According to DFT-r2SCAN, Sc6AuBi2 (P-62m) has a DOS at EF with SOC of 0.62 per eV per atom.
At the DFT-r2SCAN level, La7GdO12 (I212121) shows a mean Bader charge on lanthanum atoms of 2.10 e, a mean Bader charge on gadolinium atoms of 2.12 e and a mean Bader charge on oxygen atoms of -1.40 e.
At the DFT-HSE06 level, FrF5 (C2/c) shows a theoretical bandgap of 2.36 eV.
At the DFT-r2SCAN level, Cs3Ca2F7 (I4/mmm) shows a band gap pressure coefficient of 129 meV/GPa, a theoretical V(dE_g/dV) of -5.54 eV, a theoretical volume deformation potential of the minimum direct band gap of -5.79 eV and a bulk modulus −V(∂P/∂V) of 43.0 GPa.
At the r2SCAN+U level, MgMnSiO4 (Pnma) shows an atomic volume of 11.1 Å³ per atom.
According to r2SCAN+U, Mo2O2(PO4)(P2O7) (P-1) has a bulk modulus B0 of 43 GPa.
According to DFT-HSE06, Rb2KIF6 (P-1) has a theoretical bandgap of 5.02 eV.
According to DFT-r2SCAN, Sr2Cu6Al3 (R-3c) has a bare conduction-electron plasma energy Ep of 3.21 eV, a minimum Drude plasma frequency over polarization directions of 2.88 eV, a lowest-energy plasmon of 12.26 eV, a −ε′/ε″ (633 nm) of 0.51, a solar absorptivity of the opaque material of 36 % and a VLT (10 nm film) of 29 %.
At the DFT-r2SCAN level, Sc3Ag2Al7 (R-3m) shows an atomic volume of 17.8 Å³ per atom.
At the DFT-r2SCAN level, Rb3Pd2F7 (I4/mmm) shows a me* (DOS) of 11 m₀, an effective density of states for electrons at room temperature of 9.5e+20 cm⁻³, an energy separation to the next conduction band of the same spin of 0.00 eV, a mh of 2.8 m₀, a hole DOS effective mass of 15 m₀ and an effective density of states in the valence band at room temperature of 1.5e+21 cm⁻³.
According to r2SCAN+rVV10, C6H6NO8PrS (P-1) has a bulk modulus B0 of 42 GPa.
According to DFT-r2SCAN, La4PtIn12 (Im-3m) has an In 5s electron count per atom (filled states) of 1.1, a mean energy of the filled indium 5s states measured from the Fermi level of -5.42 eV, an In 5p electron count per atom (filled states) of 1.9 and a mean energy of the filled indium 5p states measured from the Fermi level of -2.73 eV.
At the r2SCAN+rVV10 level, Fr2LiAlBi2 (Ibam) shows a distance between the nearest aluminum and bismuth atoms of 2.82 angstrom, a distance between the nearest lithium and bismuth atoms of 3.03 angstrom and a distance between the nearest francium and bismuth atoms of 3.86 angstrom.
According to DFT-r2SCAN, La2Mg3Sn4 (Cmce) has a distance between the nearest magnesium and tin atoms of 2.83 angstrom and a distance between the nearest lanthanum and tin atoms of 3.42 angstrom.
According to DFT-r2SCAN, the 193Ir Mössbauer spectrum of Y2Ir5B4 (Fmmm) has a mean IS (vs. metallic Ir) of 0.23 mm/s.
At the DFT-r2SCAN level, AgAuZn6 (R-3) shows a mean Bader charge on silver atoms of -0.36 e, a mean Bader charge on gold atoms of -0.84 e and a mean Bader charge on zinc atoms of 0.20 e.
At the DFT-r2SCAN level, Mg6In2N (Fm-3m) shows an orbital-resolved DOS at EF for In 5s (eV⁻¹ per In atom) of 0.064, an orbital-resolved DOS at EF for In 5p (eV⁻¹ per In atom) of 0.97 and an orbital-resolved DOS at EF for N 2p (eV⁻¹ per N atom) of 0.19.
At the r2SCAN+rVV10 level, PuBr3Cl (Imma) shows a conduction-band effective mass of 6.90 m₀.
At the DFT-r2SCAN level, LaMg2SnN (P4/mmm) shows an average Bader volume of La of 21.4 Å^3, an average Bader volume of Mg of 7.2 Å^3, an average Bader volume of Sn of 47.2 Å^3 and an average Bader volume of N of 20.7 Å^3.
According to DFT-r2SCAN, LaZrCu2 (P4/mmm) has a mean Bader charge on lanthanum atoms of 1.05 e, a mean Bader charge on zirconium atoms of 1.35 e and a mean Bader charge on copper atoms of -1.20 e.
At the r2SCAN shifted to the HSE06 gap+SOC level, RbYbBr3 (Pnma) shows a theoretical absorption onset energy minus bandgap of 0.64 eV, a direct-transition absorption onset at α = 10 × 10⁴ cm⁻¹ of 3.68 eV, an α_dir(589 nm) of 0.00 per μm and an ideal solar cell efficiency η (thickness L = 0.5 μm, direct absorption) of 6.4 %.
According to r2SCAN+rVV10 shifted to the HSE06 gap, NaZnSbS3 (P21/m) has a refractive index at 589 nm in a direction 8° from the a axis of 2.26, a 589 nm index of refraction with vibration direction nearly normal to (001) of 2.72 and an index of refraction for b-polarized light (589 nm) of 2.78.
At the DFT-r2SCAN level, Pd2Au3Sn2 (C2/m) shows a theoretical SOC-corrected band gap of 0.00 eV.
At the DFT-r2SCAN level, ScRh2Pt (P4/mmm) shows a distance between the nearest rhodium and platinum atoms of 2.77 angstrom and a distance between the nearest scandium and rhodium atoms of 2.77 angstrom.